Q: What does rev-vdW-DF2 give for C2H5 on Me-amd-precovered Ir(111) (2.5 Me-amd/nm²) (1.61 nm² cell, Me-amd: N,N'-dimethylacetamidinate)?
A: The shortest C-Ir distance (adsorbate C, surface Ir) is 2.13 angstrom, the maximum C-H bond length within the adsorbate is 1.11 angstrom and the d(C–C) in the adsorbate is 1.52 angstrom.